Simulation summary

According to GGA-PBEsol, zincblende ZnS (F-43m, #216) (biaxial ε_∥ = -0.8%, (001) plane) has a directionally averaged hole effective mass (harmonic mean) of 0.355 m₀, an isotropic shear modulus μ (Hill approximation) of 34.45 GPa, a VRH Young's modulus of 90.68 GPa, a total energy per atom referenced to zero strain of 0.992 meV/atom and a Poisson's ratio (Voigt–Reuss–Hill average) of 0.316. Experimentally, unstrained ZnS (F-43m) has a Young's modulus of 74.5 GPa (Cleartran grade). Experimentally, unstrained ZnS (sphalerite, F-43m) has a shear modulus of 31.5 GPa (298 K, isotropic average) and a Poisson's ratio of 0.31 (isotropic polycrystal average). Experimentally, unstrained ZnS (zincblende, F-43m) has a hole mass of 0.59 m_e (300 K). At the PBEsol+SOC level, Al2 As1 Sb1 (P-4m2, #115) shows an electron effective mass m* of 0.12 m₀. At the GGA-PBEsol level, MgZn3Se4 (Cm) shows a volume per atom of 23.3 Å³/atom. At the GGA-PBEsol level, 4H-Ag (P6₃/mmc, #194) (initial space group P63/mmc) (remark: doubtful) shows a Fermi-surface average of v_F of 13.53 10⁵ m/s and a total energy with respect to the face-centered cubic phase of 0.090 meV/atom. At the GGA-PBEsol level, Pt2CuIn (P4/mmm) (remark: without LO-TO splitting) shows a maximum zone-center phonon frequency (no LO-TO splitting) of 198 cm-1. At the DFT-LDA level, As1 Cu1 Li2 (P6₃/mmc, #194) shows a formation energy from the elements of -0.55 eV/atom. According to HSE06@PBE, F1 La1 O1 (R-3m, #166) (keeping the YOF lattice) has a calculated energy band gap of 6.41 eV. According to WC, Cu1 Ni2 Si1 (Fm-3m, #225) has a density of states within about 0.2 eV of the Fermi energy of 0.523 states/eV per atom and a Fermi-surface average of v_F of 5.985 10⁵ m/s.